TiWSi2O8 (Imm2) / MACE-MPA-0 (machine-learned potential) (remark: doubtful: the cell and its end members may not have kept one structure) / energy of mixing from WSiO4 and TiSiO4 in the I41md structure: 13.65 meV/atom